DFT results

* InGaZnO4 (amorphous), O atom (bonded to 2 In and 1 Ga; 3.82 Å from the defect) at an O vacancy (charge 0; the missing O was bonded to 1 Ga and 2 Zn; nearest metals Ga at 1.5 Å, Zn at 1.5 Å, Zn at 2.2 Å, Ga at 3.2 Å and Ga at 3.6 Å): r²SCAN (remark: not checked against measurements; a learned potential made the glass; with the core hole its sign may differ) initial-state O 1s binding energy relative to the average for oxygen in the defect-free film -0.36 eV, O 1s BE shift (initial state only, same atom, defective minus pristine) 0.17 eV